Formula  Case  Functional  Remark  Result
the transition state of the gas-phase reaction CoCp(CO)2 + SiF(OSiH3)3 → CoF(CO)2 + Si(OSiH3)3(cyclo[CHCHCHCHCH])  singlet path, step 1 of 2; second reactant: a molecular model of a fluoride; surface modeled: silica  ωB97X-D3(BJ)  another of the model's groups binds in the highest saddle, which may lie too low  Si–C separation for the bond created by the reaction 1.96 angstrom; MBO(Si–C) for the bond formed during the reaction 0.83
transition state in the aqueous cleavage of the Si-C bond of Si(OSiH3)(OH)2-CH3 (a cluster model of a low-k organosilicate) by H3PO4  3 further explicit waters, etchant at 1 mol/L, direct path with no adduct; at this point: Si-O forms, Si-C breaks and 3 H transfers  B3LYP-D4/C-PCM  -  d(Si–C) for the bond to the leaving group 2.125 angstrom; imaginary frequency (absolute value) 1359 cm⁻¹; internuclear distance of the nascent Si–O bond 1.825 angstrom; angle between the forming bond and the leaving-group bond 179 °
second transition state in the aqueous cleavage of the Si-C bond of SiF3-CH3 (a cluster model of a low-k organosilicate) by water  6 further explicit waters, in pure water, associative path; at this point: 2 H transfers  B3LYP-D4/C-PCM  -  d(Si–C) for the bond to the leaving group 1.859 angstrom; imaginary frequency (absolute value) 559 cm⁻¹
ligand swap between SiH[N(CH₃)₂]3 and Zn(C₂H₅)₂ in the gas phase, forming Si(CH₂CH₃)[N(CH₃)₂]3 + ZnH(C₂H₅)  -  ωB97X-D3(BJ)  -  length of the newly formed Si–C bond in the first product 1.88 angstrom; Mayer bond index for the Si-C bond formed in the first product 1.09; Hirshfeld charge q(Si) in the first product 0.44 e; new Zn–H bond length in the second product 1.54 angstrom; Mayer bond order of the new Zn-H bond in the second product 0.94; Zn Hirshfeld charge (product 2) 0.41 e